Compound  Symmetry  System  Functional  Remark  Result
triclinic ordered ZnTe₀.₄S₀.₂Se₀.₄  P1, #1  ordered, space group P1, 67% unlike pairs  r2SCAN  -  volume 24 Å³/atom
Co4Al2Si3Ge  Cm  at 5 GPa  r2SCAN  -  volume 12 Å³/atom
tetragonal Ni₇Pd₉  I4/mmm, #139  -  PBEsol  doubtful  volume 13 Å³/atom
tetragonal NaAgTlAlS₄  I-4, #82  -  PET-OMat-S (machine-learned potential)  -  lowest optical phonon at the zone centre (negative if imaginary) 43.56 cm⁻¹
CaFe7O12  Im-3  on the lattice of CaZn7O12  PBEsol  -  net magnetic moment 1.1 μB/atom
tetragonal LaNiNb₂O₇Cl  P4/mmm, #123  -  r2SCAN-L  -  largest spin moment on one atom 1.655 μB
triclinic C₁₈H₂₄N₂O₄  P-1, #2  at p = 2 GPa  AK13  -  hole mass (harmonic mean over directions) 1.912 m_e
C8H32B6CrO2  P21/c  at 6 GPa  rVV10  not the ground state; doubtful: the run may have ended in a false, metastable or unconverged electronic or spin state  theoretical band gap 1.1 eV